| compound | space group | case | functional | remark | result |
|---|---|---|---|---|---|
| SnCo2Sc6 | Immm | - | r2SCAN with spin–orbit coupling | - | magnetocrystalline anisotropy constant 0.0037 MJ/m³; MAE 0.0042 meV per magnetic atom |
| La2PtAu3Zn4 | P-4m2 | - | r2SCAN meta-GGA | - | Vzz(La) 0.51 ×10²¹ V/m²; lanthanum electric field gradient (EFG) asymmetry parameter 0.78; Vzz(Pt) 18.3 ×10²¹ V/m²; platinum electric field gradient (EFG) asymmetry parameter 0.00 |
| LaBN2 | P-1 | - | r2SCAN meta-GGA | - | polaronic hole mass 2.6 m_0 |
| Ti2CrS4 | C2/m | - | r2SCAN with spin–orbit coupling | - | μ_orb of Cr (spins ∥ b) -0.012 Bohr magnetons; orbital moment per Cr atom for M ∥ [−0.12 0 1] -0.013 Bohr magnetons |
| ZrGa on InGaAs2(001) | - | - | r2SCAN meta-GGA | - | interfacial energy -0.64 J/m² |
| Ir2CrW | I4/mmm | Ir-193 Mossbauer data | r2SCAN meta-GGA | - | quadrupole splitting ΔEQ of Ir 0.12 mm/s; Vzz(Ir) 0.81 ×10²¹ V/m²; iridium electric field gradient (EFG) asymmetry parameter 0.00 |
| CaB4O6F2 | P-1 | at T = 300 K | r2SCAN meta-GGA | - | phonon frequency at 50% of cumulative κ_lat (grain size 100 nm) 113 cm^-1 |
| amorphous Sr0.8Hf0.2O1.2 on InGaP2 | - | - | r2SCAN meta-GGA | a learned potential made the glass; this method failed its lab check | dielectric layer mass density 5.081 g/cm3; electronic contribution to the insulator's dielectric constant 3.273 |
| LaOsGe3 | I4mm | - | r2SCAN meta-GGA | - | Os quadrupolar coupling constant CQ (absolute value) 79.6 MHz; highest ν_NQR(Os) 39.8 MHz |
| Ga2PtPdSr | P4/nmm | - | r2SCAN meta-GGA | - | Vzz(Pt) -6.35 ×10²¹ V/m²; platinum electric field gradient (EFG) asymmetry parameter 0.00 |
| NbLi4KO5 | P-1 | Nb-on-Li antisite defect, 2i site, fractional coordinates 0.39, 0.66, 0.11, growth regime where this defect forms most readily | r2SCAN with HSE06 band edges | further charges may be stable | energy of formation for net charge -3 with the electron chemical potential at the VBM 20.02 eV |
| Ba2OS | Pmn21 | - | r2SCAN+rVV10 | - | u_rms(Ba) along a at 298 K 0.104 Å; rms displacement of Ba along the b axis at 298 K 0.100 Å; root mean square atomic displacement (Ba, ∥ c, 298 K) 0.115 Å; u_rms(O) along a at 298 K 0.116 Å; rms displacement of O along the b axis at 298 K 0.118 Å; root mean square atomic displacement (O, ∥ c, 298 K) 0.141 Å |
| IrFeSi | Pnma | - | r2SCAN meta-GGA | - | Vzz(Ir) 8.65 ×10²¹ V/m²; iridium electric field gradient (EFG) asymmetry parameter 0.17; Ir quadrupolar coupling constant CQ (absolute value) 171 MHz; highest ν_NQR(Ir) 85.8 MHz |
| Ga3MnHf2 | P63/mmc | - | r2SCAN with spin–orbit coupling | - | Hf orbital moment for magnetization along [120] -0.016 Bohr magnetons; Mn orbital moment for magnetization along [120] 0.011 Bohr magnetons; μ_orb of Hf (spins ∥ c) -0.017 Bohr magnetons |
| Bi2O6S | C2/c | Sn incorporated on the Bi sublattice, optimal growth conditions for forming the defect | r2SCAN with HSE06 band edges | - | energy of formation for net charge +1 with the electron chemical potential at the VBM -0.90 eV |
| NaZnPO4 | P21/c | at 300 K | r2SCAN meta-GGA | - | a-axis phonon thermal conductivity κph 2.1 W m⁻¹ K⁻¹; lattice thermal conductivity along the b axis 2.2 W m⁻¹ K⁻¹; c-axis phonon thermal conductivity kph 2.5 W m⁻¹ K⁻¹ |
| LiF (110) with a Pb (001) overlayer | - | - | r2SCAN+rVV10 | - | interlayer distance at the interface 2.95 Å |
| Ir2Rh3Ni4 | C2/m | - | r2SCAN with spin–orbit coupling | - | magnetocrystalline anisotropy field μ₀H_A 17 T |
| MgIrAsO6 | P-31c | - | r2SCAN meta-GGA | - | Vzz(Ir) 6.01 ×10²¹ V/m²; iridium electric field gradient (EFG) asymmetry parameter 0.00 |
| HgNaPO4 | Cmcm | at T = 300 K | r2SCAN meta-GGA | - | four-phonon share of heat-carrying phonon scattering in per cent 15; percentage of lattice thermal conductivity from wave-like tunnelling 9 |
| AgMnSc2 | P4/mmm | - | r2SCAN with spin–orbit coupling | - | μ_orb of Sc (spins ∥ c) 0.003 Bohr magnetons; μ_orb of Mn (spins ∥ c) 0.013 Bohr magnetons; orbital moment μL of Sc for spins parallel to the a axis -0.002 Bohr magnetons; orbital moment μL of Mn for spins parallel to the a axis 0.011 Bohr magnetons |
| Cu6GaSi | P-6m2 | - | r2SCAN meta-GGA | - | redness (a*) 9; CIELAB b* -6 |
| Heusler GaMnIr2 | - | - | r2SCAN with spin–orbit coupling | - | Ir orbital moment for magnetization along [1 1 −1] -0.019 Bohr magnetons; Mn orbital moment for magnetization along [1 1 −1] 0.061 Bohr magnetons; Ir orbital moment for magnetization along [1 −1 0] 0.005 Bohr magnetons; Mn orbital moment for magnetization along [1 −1 0] 0.061 Bohr magnetons |
| V3Sr5O12Br | P63/m | at T = 300 K | r2SCAN meta-GGA | - | 50% thermal conductivity accumulation frequency 44 cm^-1 |